compound  symmetry  method  calculated band gap with SOC [eV]
Sc6WBi2  No. 189  r2SCAN  0.00
SrIrZnSn2  P4/nmm  r2SCAN  0.00
Co3PdPt4  No. 65  r2SCAN  0.00
Ti4IrAu  No. 123  r2SCAN  0.00
Mg3Pt2Au  No. 123  r2SCAN  0.00
Cu2Au7Al2  No. 12  r2SCAN  0.00
Nb3Rh2Pt3  No. 47  r2SCAN  0.00
ordered LaSb0.25As0.75  No. 47  r2SCAN+rVV10  0.00
Pt5Zn2Al  Pbam  r2SCAN  0.00
La3IrGe3  C2/m  r2SCAN  0.00
ThTe  Pm-3m  HSE06  0.00
Hf2TiNi2Pd2P4  No. 6  HSE06  0.00
GaGeTe3  No. 36  r2SCAN+rVV10  0.00
ordered CaIn0.5Ga0.5N  No. 99  HSE06  0.00
Ag3Au6Al  No. 11  r2SCAN  0.00
CoPtSe4  No. 10  r2SCAN+rVV10  0.00